DFT results

Task: estimate the DFT (r2SCAN) result for Sr6CSCl6 (space group P4/mmm).
Answer: VRH shear modulus G 22.63 GPa, VRH Young's modulus 56.46 GPa, elastic stiffness c11 91.97 GPa, elastic stiffness c12 11.60 GPa, elastic stiffness c13 12.42 GPa and elastic stiffness c33 79.43 GPa

Task: estimate the rev-vdW-DF2 result for Sn2BiNbO6 (space group R3) (+4.5% uniaxial strain along [11-20]).
Answer: V/N 17.7 A^3/atom

Q: What does hybrid DFT (HSE06) give for Ti2Ru7 (space group Fmmm)?
A: The calculated band-gap energy is 0.00 eV.

Q: What does PET-OMat-S (machine-learned potential) give for Hf3Rh2PdAl3 (space group P-62m)?
A: The wavenumber of the lowest-lying optical phonon at the Brillouin zone centre (negative if imaginary) is 86.55 cm-1.

Task: estimate the SevenNet-l3i5 (machine-learned potential) result for rubidium hexafluorobromate (space group R-3m).
Answer: elastic stiffness c11 25.34 GPa, elastic stiffness c12 11.09 GPa, elastic stiffness c13 7.81 GPa, elastic stiffness c33 30.18 GPa and elastic stiffness c44 -0.08 GPa

Q: What does PET-OMat-S (machine-learned potential) give for Cd4Hg3S6Se (space group R3m)?
A: The ΔHf is -0.42 eV/atom.

Task: estimate the rSCAN result for KBaI2Br (space group P4/mmm) (at 1.5 GPa) (remark: doubtful: it includes the strain energy of another functional's geometry).
Answer: H − H(Pmmm) 41.17 meV atom⁻¹

Task: estimate the hybrid DFT (HSE06) result for ordered Sr2Ir2GaSi0.5Ge0.5 (space group I4mm).
Answer: ΔHf -0.68 eV/atom

Task: estimate the optB88-vdW result for monoclinic benzene (C6H6) (space group P2_1/c) (+1.5% biaxial strain in the (001) plane).
Answer: calculated minimum direct energy gap 4.408 eV

Q: What does DFT (LDA) give for C10H6F6N2O2 (space group P-1) (at 4 GPa)?
A: The effective mass of electrons is 1.72 m0.

Q: What does MACE-MPA-0 (machine-learned potential) give for BaMnAs2O8 (space group C2/m)?
A: The VRH shear modulus G is 33.59 GPa, the VRH Young's modulus is 83.92 GPa, the ν_VRH is 0.249, the polycrystalline longitudinal elastic wave velocity vl is 4.830 km s⁻¹, the shear sound speed (polycrystalline) is 2.792 km s⁻¹ and the Debye temperature from elastic constants is 373.4 K.

Q: What does SCC-DFTB+LJ (tight binding) give for C22H12S2 (space group P21) (+4.5% shear strain between [010] and [100]) (remark: doubtful: the cells may differ in a second way, such as a distortion that only some of them made, so their differences needn't come from the stated change)?
A: The harmonic average of the effective mass of holes over crystal directions is 3.478 m0.

Q: What does r2SCAN+rVV10 give for Mo2AuSe4 (space group Fd-3m) (on the lattice of Cr2AuSe4)?
A: The magnetic moment is 0.70 μ_B/atom.

Q: What does HISS give for C6H16Al2Cl4N2 (space group P-1) (+0.5% uniaxial strain along [010])?
A: The calculated minimum direct energy gap is 7.963 eV.

Q: What does DFT-PBEsol give for ordered Ba1.5Sr0.5GeO4 (space group Amm2)?
A: The V/N is 14.2 A^3/atom.

Task: estimate the PET-OMat-S (machine-learned potential) result for Cr5Ni (space group Cmmm).
Answer: ΔHf 0.12 eV/atom

Task: estimate the SCAN+rVV10 result for Si3TeO8 (space group C2) (remark: doubtful).
Answer: harmonic average of the effective mass of holes over crystal directions 2.607 m0

Q: What does DFT-PBEsol give for FePtNiSi3 (space group Pmm2)?
A: The wavenumber of the lowest-lying optical phonon at the Brillouin zone centre (negative if imaginary) is 104.0 cm-1.

Q: What does DFT (r2SCAN) give for Cs2Rb2KCuSb2 (space group R-3m) (-1% biaxial strain in the (10-10) plane) (remark: doubtful)?
A: The harmonic average of the effective mass of holes over crystal directions is 1.662 m0.

Q: What does rSCAN give for Se (space group Pm-3m) (at 1.5 GPa)?
A: The average DOS within approximately ±0.2 eV of the Fermi level is 0.464 states/eV per atom and the average vF is 16.76 10⁵ m/s.

Task: estimate the WC result for FeCoAl (space group P6_3/mmc).
Answer: magnetic moment 0.96 μ_B/atom

Task: estimate the DFT-PBEsol result for KFeAlH6 (space group P312) (on the lattice of KOsAlH6).
Answer: effective mass of electrons 1.35 m0

Task: estimate the DFT-PBEsol result for GaAl5As6 (space group Pmm2) (at 1 GPa).
Answer: lattice constant a 4.001 angstrom, lattice parameter b 12.00 angstrom, cell parameter along the c axis 5.642 angstrom, ρ_calc 4.008 g/cm3, ⟨dNN⟩ 2.447 angstrom and shortest Al–neighbor distance in the first coordination shell 2.447 angstrom

Q: What does DFT (LDA) give for ZrCdMg2 (space group P4/mmm)?
A: The ΔHf is -0.09 eV/atom.

Q: What does DFT-PBEsol give for SrCaFePbO6 (space group F-43m)?
A: The ΔHf is -1.81 eV/atom.

Q: What does BLYP give for CoNiSi2 (space group P2_1) (+3.6% biaxial strain in the (010) plane, other dimensions held) (remark: doubtful: the average over energy may be far from the value at the Fermi level itself, and can even change the other way)?
A: The average DOS within approximately ±0.2 eV of the Fermi level is 0.432 states/eV per atom.

Q: What does BEEF-vdW give for YSc4Ir5 (space group P4/mmm) (+2.4% biaxial strain in the (001) plane, other dimensions held) (remark: doubtful: the k-mesh, or the interpolation on it, may be too coarse)?
A: The elastic strain energy is 20.61 meV atom⁻¹ and the ⟨σ∥⟩ (tension positive) is 7.490 GPa.

Task: estimate the DFT-PBEsol result for NiSn4 (space group P3_121) (on the lattice of IrSn4).
Answer: average DOS within approximately ±0.4 eV of the Fermi level 0.451 states/eV per atom, VRH shear modulus G 24.90 GPa, VRH Young's modulus 65.99 GPa, elastic stiffness c11 92.33 GPa, elastic stiffness c12 47.63 GPa and elastic stiffness c13 43.98 GPa

Q: What does hybrid DFT (HSE06) give for Pb3STe2 (space group Immm) (+1.5% biaxial strain in the (010) plane)?
A: The calculated band-gap energy is 0.96 eV.

Q: What does DFT-PBEsol give for zinc metasilicate (space group Amm2) (on the lattice of ZnGeO3)?
A: The calculated minimum direct energy gap is 2.561 eV.

Q: What does DFT-PBEsol give for CaPdAu (space group Imma)?
A: The ΔHf is -0.72 eV/atom.

Q: What does optB88-vdW give for RuInF6 (space group R-3m) (remark: not the ground state; doubtful: it includes the strain energy of another functional's geometry)?
A: The ΔHf is -1.94 eV/atom.